{"compound": "amorphous 10:1:1 indium-gallium-zinc oxide", "system": "Ga atom (bonded to 5 O at 1.83 to 2.13 Å), defect-free, quenched sample 7", "method": "r2SCAN with semicore states", "remark": "such values missed their lab check; a learned potential made the glass; the sign means little, as η is near 1", "quadrupole coupling C_Q of ⁷¹Ga [MHz]": 17.9}
{"compound": "gas-phase reaction MoOCl4 + SiH3OSiOSiH3 → MoO(SiCl(OSiH3)2)Cl3", "system": "second reactant: a molecular model of a twofold Si, which is a silylene; surface modeled: silica", "method": "transition-state theory with Eckart tunneling on ωB97M-V//ωB97X-D3(BJ)", "remark": "not checked against measurements; overstated, as the saddle lies below the reactants", "log10 of the reaction probability per collision (100 °C, high-pressure limit)": 0.0, "log10 of the reaction probability per collision (200 °C, high-pressure limit)": -0.3, "log10 of the reaction probability per collision (300 °C, high-pressure limit)": -1.0, "log10 of the reaction probability per collision (400 °C, high-pressure limit)": -1.7}
{"compound": "C vacancy near the SiO2/4H-SiC(1-100) interface", "system": "2.1 Å into the 4H-SiC from interface 2, at a site bonded to 4 Si", "method": "TASK", "remark": "one site in one model; the same calculation in HSE06 missed its lab check", "effective correlation energy U (charge -1) [eV]": 0.14}
{"compound": "baddeleyite-type HfO2", "system": "N_i-Ti_Hf associate, net spin 0 μB at charge +1 and 1 μB at charge 0, in a metastable form at charge 0", "method": "HISS + one-dimensional multiphonon theory with HSE06 coupling", "remark": "one charge is never the lowest (negative U); other routes probably dominate; such values missed their lab check badly, and real capture can be far faster", "direct multiphonon capture cross-section at 300 K (electron capture at charge +1) [cm²]": 8.9e-21}
{"compound": "zinc-blende SiGe", "space_group": "F-43m", "system": "P on Ge's site next to a vacancy of Si, an ordered alloy, net spin 2 μB at charge -1 and 1 μB at charge -2", "method": "HSE06", "remark": "the spin is unsure", "transition level above valence band (-1/-2) [eV]": 0.86, "transition level below conduction band (-1/-2) [eV]": 0.23}
{"compound": "ordered GeSe0.25S0.75", "space_group": "P-1", "system": "Ru_Ge center, an ordered alloy, on the 2i site with 3 S neighbours at a mean 2.44 Å", "method": "DD-RSH-CAM", "distance from the Ru atom to its nearest neighbour, S (charge 0) [Å]": 2.37, "displacement of the Ru atom from the lattice site (charge 0) [Å]": 0.92, "distance from the Ru atom to its nearest neighbour, S (charge -1) [Å]": 2.36, "displacement of the Ru atom from the lattice site (charge -1) [Å]": 0.91, "distance from the Ru atom to its nearest neighbour, S (charge -2) [Å]": 2.36, "displacement of the Ru atom from the lattice site (charge -2) [Å]": 0.94}
{"compound": "SiC", "space_group": "F-43m", "system": "in biaxial tension in (111), equal strains in the plane, free along its normal", "method": "PBEsol", "mean in-plane true stress (at 12% biaxial strain) [GPa]": 41.3, "mean in-plane true stress (at 14% biaxial strain) [GPa]": 43.8, "mean in-plane true stress (at 16% biaxial strain) [GPa]": 45.4, "mean in-plane true stress (at 18% biaxial strain) [GPa]": 46.3, "mean in-plane true stress (at 20% biaxial strain) [GPa]": 46.6, "mean in-plane true stress (at 22% biaxial strain) [GPa]": 46.3}
{"compound": "ZB GaAs", "system": "Ga_As-Ga_As associate, charge -1, spin 1/2, about C1 symmetry", "method": "PBEsol on HSE06 geometries", "remark": "sensitive to the k-mesh", "net spin on all the As atoms [electrons]": 0.50, "net spin on all the Ga atoms [electrons]": 0.50}
{"compound": "hexagonal GaN", "system": "V_Ga-S_N associate, charge +1, spin 3/2, about C3v symmetry, nucleus: Ga with 4 N at 1.93 to 1.94 Å, 1.94 Å from the atom with the most spin, mean of 3 alike", "method": "r2SCAN on HSE06 geometries", "remark": "the ground state is unsure; the isotropic part lacks core polarization; in a test radical the isotropic part was over 25% off the all-electron value", "isotropic ⁶⁹Ga hyperfine coupling a [MHz]": -35.0, "axial ⁶⁹Ga hyperfine coupling b (A∥ = a + 2b) [MHz]": 1.27}
{"compound": "amorphous indium-gallium oxide (1:2 In:Ga)", "system": "In atom (bonded to 6 O at 2.02 to 2.50 Å), defect-free, quenched sample 7", "method": "r2SCAN with semicore states", "remark": "such values missed their lab check, which had only other elements; a learned potential made the glass", "quadrupole coupling C_Q of ¹¹⁵In [MHz]": 320}
{"compound": "SiH3CH3 on NiSi(111) with mixed Ni/Si termination and a dmap precoverage of 1.9 per nm²", "system": "1.54 nm² cell, dmap: 1-dimethylamino-2-propoxide", "method": "rev-vdW-DF2", "remark": "this method missed its lab check on clean surfaces; an adsorbed state may be short-lived; the layer has a lower arrangement that the search missed", "adsorption energy (negative if bound) [eV]": -0.30}
{"compound": "CH3NC(CH2)NCH2* → CH3NC(CH2)N* + CH2* on the Al/Cu-terminated η2-CuAl(001) surface, indexed with b < c < a", "method": "rev-vdW-DF2", "remark": "this method missed its lab check", "activation barrier from the adsorbed reactant [eV]": 1.52}
{"compound": "monoclinic ZrO2", "space_group": "P21/c", "system": "Y on Zr's site next to interstitial H, charge -1, spin 1/2, about C1 symmetry, nucleus: Zr with 7 O at 2.14 to 2.26 Å and 1 H at 2.35 Å, with the most spin", "method": "HSE06", "remark": "hardly checked against measurements for such a metal; this charge is never the stable one; much of the isotropic part may be the PAW potential's error; the isotropic part is numerically unsure by about 3 MHz; the orbital term is left out, and may be large; the isotropic part lacks core polarization", "principal ⁹¹Zr hyperfine value (smallest in size) [MHz]": 41.9, "principal ⁹¹Zr hyperfine value (middle in size) [MHz]": 68.1, "principal ⁹¹Zr hyperfine value (largest in size) [MHz]": 82.7}
{"compound": "fourth transition state in the aqueous cleavage of the Si-Si bond of SiF2-Si on an edge of a ten-atom cage cut from silicon and capped with H, as on a (100) face (a cluster model of silicon) by water (helped by NH3)", "system": "3 further explicit waters, etchant at 1 mol/L, associative path; at this point: H transfer", "method": "B3LYP-D4/C-PCM", "Si-Si distance (bond to the leaving group) [Å]": 4.132, "magnitude of the imaginary frequency [cm-1]": 663}
{"compound": "bare anatase TiO2(101)", "system": "surface O atom (bonded to O and 2 Ti; 1.8 Å below the adsorbate-free surface's top heavy atom; one of 2 alike) beside reacted XeF2 (split into Xe (with no bond to the surface) and 2 × F (on Ti)), coverage 0.86 per nm²", "method": "HSE06 ΔSCF on r2SCAN+rVV10 geometries", "remark": "its lab check passed, but had no case like this; other products may be lower; less sure, as electrons probably drifted into a level that the hole pulls down", "core-level O 1s binding energy (from the vacuum level of the adsorbate-free surface, calibrated to one measured line) [eV]": 538.12, "core-level O 1s binding-energy shift (relative to the substrate's own line) [eV]": 2.48}
{"compound": "amorphous 5:1:6 indium-gallium-zinc oxide", "system": "Zn atom (bonded to 4 O at 1.91 to 2.03 Å), defect-free, quenched sample 6", "method": "r2SCAN with semicore states", "remark": "such values missed their lab check; a learned potential made the glass", "quadrupole coupling C_Q of ⁶⁷Zn [MHz]": 31.8}
{"compound": "diamond cubic Si", "system": "Si_i center, net spin 0 μB at charge 0 and 1 μB at charge -1", "method": "HSE06", "remark": "such barriers missed their lab check, and real ones can be far lower", "classical capture barrier from the configuration-coordinate curves (electron capture at charge 0) [eV]": 0.00, "Marcus capture barrier (electron capture at charge 0) [eV]": 0.00}
{"compound": "θ-Al2O3", "system": "V_O-V_O associate, charge +1, spin 1/2, on the O site with 3 Al at a mean 1.83 Å and the O site with 3 Al at a mean 1.79 Å, about C1 symmetry, nucleus: O with 3 Al at 1.76 to 1.84 Å, 3.47 Å from the atom with the most spin", "method": "DD-PBE0 on HSE06 geometries", "remark": "this charge is never the stable one", "isotropic ¹⁷O hyperfine coupling a [MHz]": -16.0, "axial ¹⁷O hyperfine coupling b (A∥ = a + 2b) [MHz]": -2.57, "quadrupole coupling eQVzz/h of ¹⁷O [MHz]": 4.26, "net spin on the atom (in its Voronoi cell) [electrons]": 0.024}
{"compound": "non-crystalline Y2O3", "system": "reaction Y-O + HBr → Y-Br + H-O of one molecule with one Y-O bond, at one 2.2 Å bond picked as typical, with the attacked Y bonded to 6 O, and the leaving O to 4 Y at angles of 104°, 106° and 134° to the bond", "method": "PBE0-D3(BJ) on r2SCAN+rVV10 geometries", "remark": "the same calculation in r2SCAN+rVV10 missed its lab check on reaction energies; a learned potential made the glass; other bonds change too; the search is unsure in glasses with a metal; the molecule falls apart with no barrier; the attacked bond doesn't fully break", "reaction energy (from the free gas and the empty glass, negative if favourable) [eV]": -0.24}
{"compound": "Ni(111) (clean surface)", "system": "C atom (in C6H5CoO; bonded to H, 2 C and Co; one of 5 alike) of the adsorbed product of the step CoCp(CO)2 → Co(C5H5)(CO)* + CO*, coverage 1.20 per nm²", "method": "PBEsol ΔSCF on r2SCAN+rVV10 geometries", "remark": "not checked against measurements; the product may have lower forms", "core-level C 1s binding-energy shift (relative to C bonded to H, 2 C and Co in gaseous CoCp(CO)2, after adding the adsorbate-free surface's work function) [eV]": -1.58}
{"compound": "CuAu-type In0.5Ga0.5As", "system": "V_As-Sn_In associate, In and Ga in alternate (001) planes (the real alloy is mostly random), charge 0, atom: As with 2 Ga at 2.49 to 2.50 Å, 1 In at 2.65 Å and 1 Sn at 2.73 Å, 2.7 Å from the defect", "method": "HSE06 ΔSCF on r2SCAN geometries", "remark": "such values missed their lab check; one k-point can split like atoms by about 0.3 eV", "core-level As 3d binding-energy shift (relative to the perfect crystal) [eV]": 0.06}
{"compound": "rutile SnO2", "space_group": "P4_2/mnm", "system": "Ga_Sn-Ga_Sn associate, in its lowest form at each charge", "method": "r2SCAN", "remark": "the supercell may bias an open shell's anisotropy; not checked against measurements", "slope of the formation energy with tensile biaxial strain in the (001) plane (charge -1, Fermi level at the valence band top) [meV/%]": 74, "slope of the formation energy with tensile strain under uniaxial stress along [100] (charge -1, Fermi level at the valence band top) [meV/%]": 15}
{"compound": "α-cristobalite SiO2(101) with a single-silanol density of 4.9 nm⁻²", "system": "band of the C-C stretch of CH bonded to two C and Hf (mixed with the bend of CH bonded to two C and Hf; C-C stretch of CH3 bonded to C; the highest in wavenumber of 3 such; 2 modes per cell) at the reacting site after the step O-H* + Hf(MeCp)2Me(OMe) → O-Hf(MeCp)2(OMe)* + CH4, 1.6 nm² cell", "method": "r2SCAN+rVV10", "remark": "such values missed their lab check in r2SCAN+rVV10; the product may have lower forms", "harmonic wavenumber (intensity-weighted mean) [cm-1]": 1526, "harmonic wavenumber with D in place of H [cm-1]": 1485}
{"compound": "Ni2Al3", "space_group": "P-3m1", "system": "Ga_Ni center", "method": "r2SCAN", "Bader charge of Ga [e]": -1.56, "magnetic moment of Ga [μB]": 0, "relaxation volume [Å³]": 7.6, "shortest Ga-Al distance [Å]": 2.53, "shortest Ga-Ni distance [Å]": 2.65}
{"compound": "gaseous CoCp(C2H4)2", "system": "name: (cyclopentadienyl)bis(ethylene)cobalt", "method": "G0W0@ωB97X-D3(BJ)//ωB97X-D3(BJ)", "remark": "not checked against measurements", "binding energy of occupied level 7 (counted from the highest, with levels of like energy grouped) [eV]": 9.7, "binding energy of occupied level 8 (counted from the highest, with levels of like energy grouped) [eV]": 10.4, "binding energy of occupied level 9 (counted from the highest, with levels of like energy grouped) [eV]": 12.0, "binding energy of occupied level 10 (counted from the highest, with levels of like energy grouped) [eV]": 12.8, "binding energy of occupied level 11 (counted from the highest, with levels of like energy grouped) [eV]": 13.2, "binding energy of occupied level 12 (counted from the highest, with levels of like energy grouped) [eV]": 13.6}
{"compound": "amorphous 1:1:4 indium-gallium-zinc oxide", "system": "O atom (bonded to 2 In and 2 Zn at 1.94 to 2.20 Å), defect-free, quenched sample 5", "method": "LAK on r2SCAN geometries", "remark": "such values missed their lab check; a learned potential made the glass", "quadrupole coupling C_Q of ¹⁷O [MHz]": 3.09}
{"compound": "dissociation of adsorbed AlH2F into adsorbed AlHF and H on the Al/Ru-terminated RuAl(110) surface", "method": "RPBE//rev-vdW-DF2", "remark": "the top lies below the separated reactants or products", "activation barrier from the adsorbed reactant [eV]": 0.04, "energy of the transition state relative to the gas-phase reactant [eV]": -3.25}
{"compound": "SiOCH(CH3)2 adsorbate on the Si/Ti-terminated Ti5Si3(0001) facet", "method": "r2SCAN+rVV10//rev-vdW-DF2", "remark": "the same calculation in rev-vdW-DF2 missed its lab check; run without spin, with rev-vdW-DF2's change with spin added; the program warned about an electronic state", "formation energy (against CH4(g), H2O(g), SiH4(g) and H2(g)) [eV]": 0.44}
{"compound": "ordered Hf0.5Zr0.5O2", "space_group": "Pc", "system": "S_O center, on the O site with 2 Hf + 2 Zr neighbours at a mean 2.19 Å, net spin 1 μB at charge +5 and 0 μB at charge +4, in a metastable form at charge +4", "method": "r2SCAN", "remark": "it has rearranged away from the named sites; one charge is never the lowest (negative U); an unsure charge correction; one vibration describes it poorly; a lower structure may be missing; from an extrapolated curve; such barriers missed their lab check, and real ones can be far lower", "classical capture barrier from the configuration-coordinate curves (electron capture at charge +5) [eV]": 1.74, "Marcus capture barrier (electron capture at charge +5) [eV]": 0.78}
{"compound": "protolytic ligand exchange Sn(N(CH3)2)4 + HI → Sn(N(CH3)2)3I + HN(CH3)2 in the gas phase", "method": "ωB97X-D3(BJ)", "reaction entropy at 298 K and 1 bar [J/(mol K)]": 26.2, "zero-point contribution to the reaction enthalpy [kJ/mol]": 17.6}
{"compound": "hydroxylated (0001) slab of hexagonal La2O3 (OH coverage: 10.0 nm⁻²)", "system": "Cl atom (in ClF, which has no bond to the surface; bonded to F; accepting an H bond from O) of reacted ClF3 (split into ClF2 (on La) and F (on La)), coverage 0.83 per nm²", "method": "r2SCAN ΔSCF on r2SCAN+rVV10 geometries", "remark": "not checked against measurements; one of several forms of this termination; the surface is metastable, as it has a lower form; other products may be lower; a little less sure, as it converged slowly", "core-level Cl 2p3/2 binding-energy shift (relative to Cl bonded to 3 F in gaseous ClF3) [eV]": -7.95, "final-state (screening) part of the Cl 2p3/2 shift (relative to Cl bonded to 3 F in gaseous ClF3) [eV]": -1.68}
{"compound": "bare wurtzite ZnO(10-10)", "system": "reaction Zr(NMe2)4 → Zr(NMe2)3* + NMe2* (dissociative adsorption), 1.34 nm² cell", "method": "RPBE//r2SCAN+rVV10", "remark": "r2SCAN+rVV10 missed its lab check on barriers; a higher saddle may lie on the way; crowded by its periodic images; the saddle covers only a later part of the step; the saddle covers only part of the step", "reverse barrier [eV]": 0.17}